GeSe with an amorphous structure, reaction Ge-Ge + HF → Ge-F + H-Ge of one molecule with one Ge-Ge bond, at one 2.59 Å bond picked for a low transition state, with the attacked Ge bonded to 2 Se and 1 Ge, and the leaving Ge to 3 Se and 1 Ge at angles of 107°, 116° and 122° to the bond, before the molecule comes | r2SCAN+rVV10 (remark: a learned potential made the glass) | Bader charge on the attacked Ge atom: 0.52 e | net atomic charge of the leaving Ge from Bader analysis: 0.66 e